Compound & System & Theory & Shortest distance from the molecule's O to the surface's Mo [Å] & Height of the precursor's Mo above the undisturbed layer's top heavy atom [Å] & Net Bader charge of the adsorbed molecule [e] \\
\hline
Mo(110) (clean surface) & MoO2Cl2 adsorbed on a full inhibitor layer of CF3COOH (bound by CF3COOH → C2OF3* + O* + ½ H2; 3.9 per nm²), less one molecule per cell,, A = 1.54 nm² per cell & r2SCAN+rVV10 & 2.08 & -1.5 & -1.18 \\